Calculated properties

bare Ru(0001), ordered monolayer of the thiol C6H5F9S (R-SH → RS* + ½ H2, R = 1H,1H,2H,2H-perfluorohexyl), 2.65 molecules per nm², 1 per cell | r2SCAN+rVV10 on rev-vdW-DF2 geometries (remark: not checked against measurements) | monolayer formation energy per molecule from the uncoated substrate and the vapor (negative values favorable) -2.95 eV | WF of the uncoated surface 5.18 eV
zinc-blende InP [F-43m], Pt migration by the interstitial mechanism, path: the lowest for long-range travel, charge 0 | HSE06 (remark: the same calculation in r2SCAN missed its lab check) | ΔP_min, lowest principal value of the transition-state elastic dipole tensor less the orientational average of the ground-state one (P > 0 for expansion) -4.0 eV | intermediate principal component of the activation elastic dipole, saddle point minus orientation-averaged ground state (positive if it expands the crystal) -3.1 eV | ΔP_max, largest principal elastic dipole of the transition state after subtracting the orientation-averaged ground-state dipole (positive for dilatation of the crystal) 3.9 eV
tetragonal PbTiO3 [P4mm], bromine atom occupying an oxygen lattice site, site 1b, first coordination shell 1 × Ti, average site–Ti distance 1.76 Å | HSE06 (remark: the host's gap is unsure; this method missed its lab check) | (+/0) thermodynamic transition level above the valence band edge 2.40 eV | donor ionization energy (+/0) 0.71 eV
single Cu adatom on the Mo(211) surface | transition-state theory on PBEsol with r2SCAN+rVV10's prefactor (remark: the same calculation in r2SCAN+rVV10 missed its lab check on barriers) | hopping rate per path in the easiest direction at 25 °C 8e+06 s⁻¹ | hopping rate per path in the easiest direction at 100 °C 1e+08 s⁻¹ | hopping rate per path in the easiest direction at 250 °C 1.8e+09 s⁻¹ | hopping rate per path in the easiest direction at 400 °C 9e+09 s⁻¹